DFT results

Crystal	Case	Theory	Remark	Result
GaN(0001) with 75% NH2 and 25% NH3 on the top-layer Ga sites	surface N atom (bonded to 3 H and Ga; donating 2 H bonds to N, donating an H bond to O; 0.1 Å below the adsorbate-free surface's top heavy atom) beside reacted hexafluoroacetylacetone (enol) (split into C5HF6O2 (with no bond to the surface) and H (on N)), surface concentration Γ = 0.95 nm⁻²	r²SCAN ΔSCF on r²SCAN+rVV10 geometries	its lab check passed, but had no case like this; the slab has an unscreened polarization field; the slab's own field lowers the top's lines by roughly 0.2 eV against the substrate's; other products may be lower	N 1s core ionization energy (relative to the vacuum level of the surface with no adsorbate, calibrated using one experimental peak) 403.22 eV; N 1s relative binding energy (substrate line set to zero) 2.28 eV; initial-state N 1s chemical shift referenced to the substrate signal 0.80 eV
bare (0001) β-Si3N4	surface N atom (bonded to 3 Si, and to Si of the adsorbate; level with the adsorbate-free surface's top heavy atom) beside intact adsorbed SiMe2(NMe2)2, surface concentration Γ = 0.67 nm⁻²	PBEsol ΔSCF on r²SCAN+rVV10 geometries	its lab check passed, but had no case like this; the surface is metastable, as it has a lower form; at best metastable, as a reacted form is lower	N 1s core ionization energy (relative to the vacuum level of the surface with no adsorbate, calibrated using one experimental peak) 403.65 eV; N 1s relative binding energy (substrate line set to zero) 0.84 eV
hydroxylated (-111) face of monoclinic-phase HfO2 bearing 2.3 terminal and 2.3 bridging OH groups per square nanometer	N atom (in C8H20N2OTa; bonded to C and Ta, and to Hf of the surface) of the adsorbed product of the step O-Ta(NtBu)(NEt2)2* + H2O → O-Ta(NtBu)(NEt2)(OH)* + HNEt2 (earlier: Ta(NtBu)(NEt2)3 binds at O-H and loses NEt2 as HNEt2), surface concentration Γ = 0.76 nm⁻²	r²SCAN ΔSCF on r²SCAN+rVV10 geometries	its lab check passed, but had no case like this; the product may have lower forms	N 1s core ionization energy (relative to the vacuum level of the surface with no adsorbate, calibrated using one experimental peak) 401.49 eV
structurally distorted (100)-oriented cubic TaN with a bare surface	surface N atom (bonded to 5 Ta, and to In of the adsorbate; 0.6 Å below the adsorbate-free surface's top heavy atom) beside intact adsorbed InMe3, surface concentration Γ = 0.65 nm⁻²	r²SCAN ΔSCF on r²SCAN+rVV10 geometries	its lab check passed, but had no case like this; the thin slab distorts; the surface is metastable, as it has a lower form; the slab is probably too thin, so it may be 0.4 eV off; at best metastable, as a reacted form is lower	binding energy of the N 1s photoemission line (zero at the Fermi level, calibrated using one measured line) 397.57 eV; N 1s relative binding energy (substrate line set to zero) -0.85 eV; initial-state N 1s chemical shift referenced to the substrate signal -0.77 eV; final-state contribution to the N 1s core-level shift relative to the substrate peak -0.08 eV
Si(100)-(2×1) with the dangling bond of every dimer atom saturated by one F	N atom (bonded to 2 C and Ta; one of 4 alike) of intact adsorbed Ta(NMe2)5, surface concentration Γ = 0.85 nm⁻²	r²SCAN ΔSCF on r²SCAN+rVV10 geometries	its lab check passed, but had no case like this; at best metastable, as a reacted form is lower	N 1s core ionization energy (relative to the vacuum level of the surface with no adsorbate, calibrated using one experimental peak) 403.78 eV
bare Cu(111)	N atom (bonded to H, N and C, and to Cu of the surface) of intact adsorbed tBuNHNH2, coverage 1.14 per nm²	RPBE ΔSCF on r²SCAN+rVV10 geometries	its lab check passed, but had no case like this	binding energy of the N 1s photoemission line (zero at the Fermi level, calibrated using one measured line) 400.55 eV
hydroxylated β-Ga2O3(010), with 5.8 terminal OH and 5.8 bridging OH per nm²	N atom (in C11H25HfN3; bonded to H, 2 C and Hf; donating an H bond to O) of reacted HfCp(NMe2)3 (turned into C11H25HfN3 (with H2 from the slab, on O)), coverage 0.73 per nm²	PBEsol ΔSCF on r²SCAN+rVV10 geometries	its lab check passed, but had no case like this; other products may be lower	N 1s core ionization energy (relative to the vacuum level of the surface with no adsorbate, calibrated using one experimental peak) 404.92 eV
NH-terminated TiN(111) (1 ML of NH on the sites of the next N layer)	surface N atom (bonded to 3 Ti; accepting an H bond from N; 0.1 Å above the adsorbate-free surface's top heavy atom) beside reacted NF3 (split into F2HN (with H from the slab, with no bond to the surface) and F (on Ti)), surface concentration Γ = 1.08 nm⁻²	r²SCAN ΔSCF on r²SCAN+rVV10 geometries	its lab check passed, but had no case like this; an idealized termination; other products may be lower	binding energy of the N 1s photoemission line (zero at the Fermi level, calibrated using one measured line) 395.88 eV; N 1s relative binding energy (substrate line set to zero) -1.33 eV; initial-state N 1s chemical shift referenced to the substrate signal -1.45 eV; final-state contribution to the N 1s core-level shift relative to the substrate peak 0.12 eV
bare Mo(110)	N atom (bonded to 2 C and Si, and to Mo of the surface; one of 2 alike) of intact adsorbed SiH2(NEt2)2, coverage 0.65 per nm²	PBEsol ΔSCF on r²SCAN+rVV10 geometries	its lab check passed, but had no case like this; at best metastable, as a reacted form is lower	binding energy of the N 1s photoemission line (zero at the Fermi level, calibrated using one measured line) 398.93 eV
p(2×2) asymmetric-dimer reconstruction of clean Ge(100)	N atom (bonded to 2 C and Zr; one of 2 alike) of intact adsorbed Zr(NMe2)4, surface concentration Γ = 0.78 nm⁻²	r²SCAN ΔSCF on r²SCAN+rVV10 geometries	its lab check passed, but had no case like this	N 1s core ionization energy (relative to the vacuum level of the surface with no adsorbate, calibrated using one experimental peak) 403.00 eV
clean (10-10) surface of AlN	surface N atom (bonded to 3 Al, and to C of the adsorbate; 0.1 Å above the adsorbate-free surface's top heavy atom) beside intact adsorbed CF2, surface concentration Γ = 1.08 nm⁻²	r²SCAN ΔSCF on r²SCAN+rVV10 geometries	its lab check passed, but had no case like this; at best metastable, as a reacted form is lower	N 1s core ionization energy (relative to the vacuum level of the surface with no adsorbate, calibrated using one experimental peak) 402.58 eV; N 1s relative binding energy (substrate line set to zero) 1.47 eV; initial-state N 1s chemical shift referenced to the substrate signal 1.23 eV; final-state contribution to the N 1s core-level shift relative to the substrate peak 0.24 eV
SiO2 on Si(001) (model 3)	added N atom (bonded to 2 H at 1.00 to 1.01 Å and 1 Si at 1.71 Å; 0.2 Å into the amorphous SiO2 from the interface) at a Si dangling bond (backed by three Si, a centre of the Pb family) with added NH2 (charge 0; 0.1 Å into the amorphous SiO2 from the interface) in a stack	r²SCAN ΔSCF on HSE06 geometries	atoms' shifts narrowly missed their lab check; one small model of the interface	N 1s BE (vs. Si VBM, calibrated to one measured peak) 397.56 eV